Calculations on Pt10In2AsP (space group Pmmm, no. 47) with DFT (PBEsol) yield a ΔHf of -0.40 eV per atom.
With rev-vdW-DF2, we obtain for an atomically thin sheet of WMoSe2Te2 (space group Pm, no. 6) (3L) (remark: doubtful) a valence band maximum below the vacuum level of 5.11 eV.
With DFT-LDA, we obtain for W2Co2BAs (space group Pmn21, no. 31) an electronic DOS in a window of about ±0.4 eV centered on the Fermi energy of 0.667 states/eV per atom.
Calculations on the (0 1 0) facet of IrWO5 (space group Amm2, no. 38) (9.8 Å slab) with DFT (PBEsol) yield an average nearest-neighbour interatomic distance of 1.880 Å, a slab thickness between the outermost nuclei of 8.444 Å and a separation of the closest pair of atoms of 1.788 Å.
With DFT (PBE), we obtain for beta-Sn (space group I41/amd) a lattice parameter a of 5.932 Å, a c-axis lattice parameter of 3.228 Å, a D_calc of 6.941 g cm⁻³, an average nearest-neighbour interatomic distance of 3.074 Å and a separation of the closest pair of atoms of 3.074 Å. When Sn (I41/amd) is measured, a = 5.831 Å (β tetragonal) and the density is 7.3 g/cm³ (A5, 298 K).
Calculations on a neutral missing Zr atom (VZr) in BaZrO3 (space group I4/mcm, no. 140) (supercell size: 30 atoms) with DFT (PBE) yield an average displacement of first-nearest-neighbor atoms away from the defect site of 0.095 Å and a maximum displacement of a host atom from its unrelaxed position of 0.147 Å.
With DFT-LDA, we obtain for rutile-type ZrO2 (space group P42/mnm) (remark: doubtful: it includes the strain energy of another functional's geometry) a ΔHf of -3.78 eV per atom. When ZrO2 (phase not stated) is measured, the formation enthalpy is -1090 kJ/mol, or -3.78 eV/atom (298 K).
Calculations on Cd4SO3 (space group Pm-3m, no. 221) with DFT-LDA (remark: doubtful: it includes the strain energy of another functional's geometry) yield an alloy formation enthalpy from the Fm-3m parent compounds CdO and CdS of 150.0 meV/atom.